Compound	Theory	DMFT absorption coefficient at 633 nm [per μm]
tetragonal strontium nickel molybdate	r2SCAN+DMFT at 600 K with no U on the anions	0.0